| compound | symmetry | case | theory | remark | result |
|---|---|---|---|---|---|
| low-density non-crystalline InGaZnO4 (mass density 4.75 g/cm³) | - | O atom (bonded to 1 In and 2 Ga; 2.80 Å from the defect) at an O vacancy holding one H (charge +1; as H on metal; the missing O was bonded to 2 In and 1 Ga; nearest metals Ga at 1.8 Å, In at 2.3 Å, In at 2.7 Å, Zn at 3.2 Å and In at 3.5 Å) | r2SCAN | such values missed their lab check; a learned potential made the glass | ¹⁷O NMR quadrupolar coupling parameter C_Q 5.52 MHz; asymmetry parameter η of the electric field gradient tensor 0.52 |
| the gas-phase dissociative electron attachment e⁻ + ZnEt(NH2) → ZnEt⁻ + NH2 | - | - | CCSD(T)//ωB97X-D3(BJ) | not checked against measurements | thermodynamic threshold energy at 0 K 2.87 eV |
| clean tungsten (110) surface | - | reaction Hf(NEtMe)4 → C12H31HfN4* + H* (by C-H scission; Hf(NEtMe)4 = tetrakis(ethylmethylamido)hafnium) at a full inhibitor layer of trimethoxy(propyl)silane (bound by Si(nPr)(OMe)3 → SiC5H13O2* + CH2O* + ½ H2; 2.0 per nm²), 10 Pa gas pressure, 1.48 nm² cell | transition-state theory on optB88-vdW//r2SCAN+rVV10 | not checked against measurements; a product has no bond to the surface, and might desorb; an unconfirmed saddle; assumes that the H is carried off; the inhibitors move aside, over an unknown barrier; with estimated vibrations | log10 of the net rate per site in s⁻¹ at 150 °C, for this reaction in the absence of competing ones -8.9; log10 of the net rate per site in s⁻¹ at 250 °C, for this reaction in the absence of competing ones -8.6; log10 of the net rate per site in s⁻¹ at 350 °C, for this reaction in the absence of competing ones -8.4 |
| a Ga vacancy near the interface of pseudomorphic Al0.5Ga0.5N on GaN(0001) | - | 6.0 Å into the Al0.5Ga0.5N from interface 2, the N face, (000-1), of GaN against Al0.5Ga0.5N, at a site bonded to 4 N | HSE06 | one site in one model | integrated spin density in charge state -1 2 μB; minimum N–N distance across the vacancy (q = -1) 3.47 Å; largest Hirshfeld-projected spin on any one atom, an N atom, charge state -1 0.72 μB |
| bare W(110) vs. a-SiO2 (4.1 OH/nm²) | - | initial uptake of (cyclopentadienyl)tris(dimethylamido)hafnium after the inhibitor aniline (100 Pa; a layer with a one-molecule gap in each cell wherever it stays), at 10 Pa precursor | transition-state theory on r2SCAN+rVV10 (no better than guessing on published processes) | this method missed its lab check on sticking probabilities; first steps on ideal surfaces, not a film's selectivity; one patch of a glass that a learned potential made; the slab has a lower form; this approach missed its lab check on selectivity; uptake on W(110) may be too high | decadic logarithm of the uptake rate ratio r(W(110))/r(SiO2) at 150 °C 0.0; decadic logarithm of the uptake rate ratio r(W(110))/r(SiO2) at 250 °C 0.0; decadic logarithm of the uptake rate ratio r(W(110))/r(SiO2) at 350 °C 0.0 |
| Si2N2O | Cmc21 | vacancy of Si next to interstitial H, charge -2, spin 1/2, about C1 symmetry, nucleus: Si with 1 O at 1.63 Å and 3 N at 1.70 to 1.75 Å, 1.7 Å from the atom with the most spin | PBEsol on HSE06 geometries | the isotropic part lacks core polarization | isotropic HFCC of ²⁹Si 14.0 MHz; anisotropic ²⁹Si hyperfine constant b (A∥ = a + 2b) -2.41 MHz |
| w-Al0.67Sc0.33N:(Ti,C) with Ti substituting 8.33% of cations and C substituting 8.33% of anions | - | zero stress, one Al28Sc16Ti4C4N44 special quasirandom structure (SQS) | r2SCAN+rVV10 | - | mean in-plane Born effective charge of Al (plane normal to c) 2.71 e; average Born effective charge of Al, ∥ c 2.81 e; mean in-plane Born effective charge of Sc (plane normal to c) 3.06 e; average Born effective charge of Sc, ∥ c 3.36 e; mean in-plane Born effective charge of Ti (plane normal to c) 3.19 e; average Born effective charge of Ti, ∥ c 3.52 e |
| ZrO2 | P42/nmc | Ba on Zr's site | r2SCAN | - | closest barium–oxygen distance, charge state 0 2.46 Å; displacement of Ba from the lattice site in charge state 0 0.26 Å |
| Ag | Fm-3m | substitutional In-Pt pair (both on Ag sites), periodic simulation cell of 108 sites | RPBE on rescaled r2SCAN geometries | the same calculation in r2SCAN missed its lab check on indium's pairs in Cu and Ag | Eb of the most stable configuration found (Eb > 0 for attraction) 0.106 eV |
| Cu | Fm-3m | P_i center, 1 bar P2 atmosphere, in the absence of compound formation | RPBE on rescaled r2SCAN geometries | not checked against measurements | log₁₀ solubility of P (P/host atomic ratio) at 100 °C -24.0; log₁₀ solubility of P (P/host atomic ratio) at 400 °C -15.0; log₁₀ solubility of P (P/host atomic ratio) at 800 °C -10.7 |
| Ta substituting for Al at the 180° domain wall on (11-20) in wurtzite AlN | - | armchair inversion domain wall, charge state q = +2, areal defect density 1/(107 Å²), flat-wall motion | r2SCAN on r2SCAN+rVV10 geometries | not checked against measurements | DW migration barrier, defect-free, same wall area 2.048 eV |
| Ga-doped rutile TiO2 with 2 Ga replacing Ti and 1 O vacancy per 8 formula units | - | most stable ordering in the search, (110) layer under +2% equibiaxial strain, P1 phase, a ≤ b along the ideal rutile axes, evaluated for one domain at constant strain and 0 K | LDA | the same calculation in r2SCAN+rVV10 missed its lab check; for one orientation of the dopants; the cell is polar, so this may be a frozen ferroelectric's response; undoped rutile TiO2 comes out much too soft | large-signal out-of-plane permittivity over ±1 MV/cm 50.1; out-of-plane induced polarization at 1 MV/cm (stiffer sense) 4.27 μC/cm²; stored energy density U (E = 1 MV/cm, out of plane, stiffer polarity) 2.09 J/cm³ |
| CuAl2 | I4/mcm | randomly placed Al atoms on Cu sites, 2.9 per 100 lattice sites, or 9% of the Cu sites, atoms at rest, averaged over directions | r2SCAN + Kubo-Greenwood on PBEsol geometries | not checked against measurements; the extrapolation to zero broadening is over 20% unsure; may be somewhat high, as the method gives the perfect crystal a resistivity too | ρ0 3.4 μΩ cm; ρ_res/c (c = defect concentration) 1.2 μΩ cm per % of sites |
| wurtzite AlN alloyed with Sc at 41.7% of cation sites, where Sc-containing and Sc-free basal cation planes alternate | - | fully relaxed Al28Sc20N48 supercell | r2SCAN | the same calculation in r2SCAN+rVV10 missed its lab check | piezoelectric coupling coefficient kt^2 13.1 % |
| Fe-doped polar orthorhombic HfO2 (Pca2₁) with Fe on 6.25% of cation sites and charge-compensating vacancies on 1.56% of O sites | - | no applied stress, random alloy modelled by one Hf30Fe2O63 SQS, single-domain, axis convention: 1 the longest axis, 3 parallel to P on the fluorite-referenced branch | HSE06 | not checked against measurements | d33 -2.1 pm/V; d31 -6.4 pm/V; d32 -1.7 pm/V; d15 -5.2 pm/V; d24 5.6 pm/V; d33,f (clamped film, along c) -3.90 pm/V |
| amorphous In-Ga-O with In:Ga = 1:2 | - | O atom (neighbours In at 2.15 Å (which has 6 O), In at 2.17 Å (6 O), In at 2.18 Å (5 O); 3.96 Å from the defect) at an O vacancy holding one H (charge 0; as H on metal; the missing O was bonded to 2 In and 1 Ga; nearest metals Ga at 1.6 Å, In at 2.2 Å, In at 2.7 Å, Ga at 3.1 Å and Ga at 3.4 Å) | HSE06 on r2SCAN geometries | not checked against measurements; a learned potential made the glass; this form is never the stable one in HSE06 | isotropic hyperfine interaction constant of the ¹⁷O nucleus -109 MHz; ¹⁷O hyperfine principal value (smallest in magnitude) -97.0 MHz; intermediate-magnitude principal value of the ¹⁷O hyperfine tensor -98.0 MHz; largest-magnitude principal component of the oxygen-17 hyperfine interaction -132 MHz |